- monoclinic Hf0.5Zr0.5O2 (P21/c) alloyed with Ce at 6.25% of the metal sites, coherent with the (111) plane of the polar phase at +2% biaxial strain, in its own most stable orientation, one SQS supercell (Hf15Zr15Ce2O64): r²SCAN+rVV10 average Born effective charge of Ce 5.59 e, average Born effective charge of Hf 5.24 e, average Born effective charge of Zr 5.30 e, average Born effective charge of O -2.64 e
- tetragonal (P42/nmc) HfO2 doped with 6.25 at.% Ce (cation basis), coherent with the (001) plane of the polar phase at -2% biaxial strain, in its own most stable orientation, one SQS supercell (Hf30Ce2O64): r²SCAN+rVV10 average Born effective charge of Ce 5.36 e, average Born effective charge of Hf 5.31 e, average Born effective charge of O -2.65 e
- tetragonal (P42/nmc) Hf0.5Zr0.5O2 doped with 12.5 at.% Ce (cation basis), coherent with the (111) plane of the polar phase at 0% biaxial strain, in its own most stable orientation, one SQS supercell (Hf14Zr14Ce4O64): r²SCAN+rVV10 (remark: the tetragonal cell is distorted, and is tetragonal only on average) average Born effective charge of Ce 5.38 e, average Born effective charge of Hf 5.34 e, average Born effective charge of Zr 5.46 e, average Born effective charge of O -2.70 e